Calculated properties

rhombohedral Al4C3, temperature: 300 by HSE06 hybrid DFT => HSE06 BTE lattice thermal conductivity κL in the best-conducting direction at 300 K 29.56 W/(m·K), HSE06-BTE average κ_lat at 300 K with no isotope scattering 29.38 W/(m·K), relative weight of the four-phonon channel in the scattering of phonons that carry heat, from HSE06-based Boltzmann transport at 300 K 4.0 %, mean free path above which phonons carry half of the heat at 300 K (Boltzmann transport, HSE06) 55.8 nm, phonon thermal conductivity along a at 300 K from the BTE with HSE06 force constants 29.56 W/(m·K), BTE-calculated LTC along the b axis at 300 K using HSE06 29.56 W/(m·K)
Ba2ZnO3 (space group C2/c) by HSE06 hybrid DFT => HSE06 BTE lattice thermal conductivity κL in the best-conducting direction at 300 K 1.80 W/(m·K)
CdNa2S4Sn (space group I-4, No. 82) by HSE06 hybrid DFT => HSE06 BTE lattice thermal conductivity κL in the best-conducting direction at 300 K 2.53 W/(m·K), ΔκL/κL from natural to isotopically pure composition (HSE06, 300 K) 0.5 %
As2CuGa3Te2 (space group P-4m2, No. 115) by HSE06 hybrid DFT => HSE06 BTE lattice thermal conductivity κL in the best-conducting direction at 300 K 13.65 W/(m·K)
Gd2S3-type O3Y2 by HSE06 hybrid DFT => HSE06 BTE lattice thermal conductivity κL in the best-conducting direction at 300 K 4.28 W/(m·K)
InTe2Y (space group R-3m, No. 166) by HSE06 hybrid DFT => HSE06 BTE lattice thermal conductivity κL in the best-conducting direction at 300 K 1.14 W/(m·K), ΔκL/κL from natural to isotopically pure composition (HSE06, 300 K) 0.21 %
beta-Ge3N4 (space group P63/m) by HSE06 hybrid DFT => HSE06 BTE lattice thermal conductivity κL in the best-conducting direction at 300 K 112.06 W/(m·K), ΔκL/κL from natural to isotopically pure composition (HSE06, 300 K) 16.7 %
Mg2OTe (space group Pmmn, No. 59), temperature: 300 by HSE06 hybrid DFT => HSE06 BTE lattice thermal conductivity κL in the best-conducting direction at 300 K 5.52 W/(m·K), HSE06-BTE average κ_lat at 300 K with no isotope scattering 4.42 W/(m·K), relative weight of the four-phonon channel in the scattering of phonons that carry heat, from HSE06-based Boltzmann transport at 300 K 16.4 %, mean free path above which phonons carry half of the heat at 300 K (Boltzmann transport, HSE06) 8.2 nm, phonon thermal conductivity along a at 300 K from the BTE with HSE06 force constants 4.55 W/(m·K), BTE-calculated LTC along the b axis at 300 K using HSE06 5.52 W/(m·K)